First-principles data

HSE06 hybrid DFT run on Co4PdCu (space group P-6) finished: calculated bandgap energy = 0.00 eV
r2SCAN meta-GGA run on Ti3HfC4 (space group Cmmm), -3% biaxial strain in the (001) plane finished: density of states within about 0.2 eV of the Fermi energy = 0.128 states/eV per atom, mean in-plane stress σ_∥ (positive = tensile) = -19.15 GPa